Computed values

PbCdCa₂ (space group No. 225)
functional: DFT-r2SCAN
magnetic moment: 0.00 μB per atom

GaNi₃Mg₂O₈ (space group No. 44)
functional: DFT-r2SCAN
magnetic moment: 0.07 μB per atom

LuThRh (space group Pnma)
functional: DFT-r2SCAN
magnetic moment: 0.00 μB per atom

B2 RhGa (space group Pm-3m)
functional: DFT-r2SCAN
magnetic moment: 0.00 μB per atom

Pd₄RhBaAs₃ (space group No. 63)
functional: DFT-PBE
magnetic moment: 0.00 μB per atom

MgKAs (space group No. 194)
functional: HSEsol
magnetic moment: 0.00 μB per atom

BeB2 (space group P63/mmc)
functional: r²SCAN+rVV10
magnetic moment: 0.00 μB per atom

CuMn₂Ge (space group No. 129)
functional: r²SCAN+rVV10
magnetic moment: 0.29 μB per atom

AgCs₂BSe₄ (space group No. 5)
functional: r²SCAN+rVV10
magnetic moment: 0.00 μB per atom

Cd₃MgTe₄ (space group No. 160)
functional: r²SCAN+D3
magnetic moment: 0.00 μB per atom

TaCr₂O₆ (space group No. 4)
functional: HSE06+D3
magnetic moment: 0.00 μB per atom

Ti2Co3Si (space group P63/mmc)
functional: DFT-r2SCAN
magnetic moment: 0.02 μB per atom

Fe₂TaLiH₆ (space group No. 225)
functional: DFT-r2SCAN
magnetic moment: 0.00 μB per atom

ZnEuSi (space group No. 194)
functional: DFT-r2SCAN
magnetic moment: 2.34 μB per atom

Y2Hf4O11 (space group P1)
functional: DFT-PBE
magnetic moment: 0.00 μB per atom

Pb₃BaF₈ (space group No. 6)
functional: PBE0
magnetic moment: 0.00 μB per atom